Mg₂N₄SiSn (space group I-4, No. 82), +0.8% uniaxial deformation along [001]; DFT-LDA; harmonic average of the effective mass of holes over crystal directions 1.095 m_0; strain-induced change in total energy 0.200 meV atom⁻¹; σ (uniaxial, tension positive) 0.718 GPa
O₈SiZr₃ (space group P-43m, No. 215), uniaxial ε_[110] = +3.6%, ε_⊥ = 0; r2SCAN meta-GGA (remark: doubtful); harmonic average of the effective mass of holes over crystal directions 2.944 m_0
GaN, +3% equibiaxial strain in (0001), other strain components zero; DFT (PBEsol); harmonic average of the effective mass of holes over crystal directions 0.293 m_0; strain-induced change in total energy 28.97 meV atom⁻¹; ⟨σ_∥⟩ (tension positive) 12.73 GPa [expt.: unstrained GaN (hexagonal, P63mc): hole mass 0.8 m_e (300 K)]
thortveitite-type Mn₂O₇P₂, pressurized to 3 GPa; r2SCAN meta-GGA; harmonic average of the effective mass of holes over crystal directions 1.539 m_0; maximum site-projected spin moment 4.579 Bohr magnetons
BiKO₆Zr₂ (space group Pmm2, No. 25), +1.2% uniaxial deformation along [010]; DFT (PBE) (remark: doubtful); harmonic average of the effective mass of holes over crystal directions 1.868 m_0
Li₂O₅Sn₂ (space group Ccc2, No. 37); DFT (PBEsol) (remark: doubtful); harmonic average of the effective mass of holes over crystal directions 3.394 m_0
LaLuO₃ (space group P3m1, No. 156); DFT (PBEsol) (remark: doubtful); harmonic average of the effective mass of holes over crystal directions 1.082 m_0
F₈HfTi (space group P2, No. 3); PBE+D3(BJ) (remark: doubtful); harmonic average of the effective mass of holes over crystal directions 5.953 m_0
AlLa₃O₆ (space group Cm, No. 8); r2SCAN meta-GGA; harmonic average of the effective mass of holes over crystal directions 2.252 m_0
LaO₃Sc (space group P3m1, No. 156), pressurized to 4 GPa; revPBE (remark: doubtful); harmonic average of the effective mass of holes over crystal directions 1.977 m_0
trigonal FeO₄P, biaxial ε_∥ = -1.5%, (11-20) plane; SCAN (remark: not the ground state; doubtful: the result may have an error that comes from the set-up or the analysis); harmonic average of the effective mass of holes over crystal directions 3.525 m_0
CsCu3S2 (space group P-3m1); WC; harmonic average of the effective mass of holes over crystal directions 0.656 m_0
HfSe₈TiZr₂ (space group P-4m2, No. 115); PBEsol+U (remark: doubtful: the gap is so narrow that the bands may be inverted); harmonic average of the effective mass of holes over crystal directions 0.420 m_0
BiS₂ (space group C2/m, No. 12); PBE+D3(BJ); harmonic average of the effective mass of holes over crystal directions 0.315 m_0
Ga₈GeO₁₆Sn (space group P-1, No. 2), -3% equibiaxial strain in (010), other strain components zero; PBEsol+D3 (remark: doubtful); harmonic average of the effective mass of holes over crystal directions 2.868 m_0
Ge₂SbScSe₅ (space group P3m1, No. 156); r2SCAN meta-GGA; harmonic average of the effective mass of holes over crystal directions 0.434 m_0
AlGa₂N₆Sc₃ (space group Cm, No. 8), biaxial ε_∥ = +1.6%, (100) plane; DFT (PBE); harmonic average of the effective mass of holes over crystal directions 0.818 m_0; strain-induced change in total energy 6.088 meV atom⁻¹; ⟨σ_∥⟩ (tension positive) 4.685 GPa
MgPb₂S₂Se (space group P3m1, No. 156); revTPSS; harmonic average of the effective mass of holes over crystal directions 0.688 m_0
AlInSb₂ (space group P3m1, No. 156); DFT (PBEsol); harmonic average of the effective mass of holes over crystal directions 0.083 m_0; polycrystalline shear modulus in the Voigt-Reuss-Hill approximation 23.99 GPa; Young's modulus (Voigt–Reuss–Hill average) 61.68 GPa; C11 82.95 GPa; C12 33.94 GPa
SnPtS4 (space group P2/m); DFT (PBE); harmonic average of the effective mass of holes over crystal directions 0.484 m_0
InO₄Ta (space group Cmc2₁, No. 36), in the unit cell of TlTaO₄; DFT (PBE) (remark: doubtful); harmonic average of the effective mass of holes over crystal directions 2.286 m_0
anti-K2NiF4-type Ca₄OP₂, biaxial ε_∥ = +0.75%, (110) plane; DFT-LDA; harmonic average of the effective mass of holes over crystal directions 0.513 m_0; strain-induced change in total energy 0.944 meV atom⁻¹; ⟨σ_∥⟩ (tension positive) 1.072 GPa
Mo₂SeTe₃ (space group P3m1, No. 156); DFT (PBE); harmonic average of the effective mass of holes over crystal directions 1.342 m_0
Ge₅N₈Si (space group Pm, No. 6), biaxial ε_∥ = +0.8%, (001) plane; RPBE (remark: doubtful); harmonic average of the effective mass of holes over crystal directions 1.671 m_0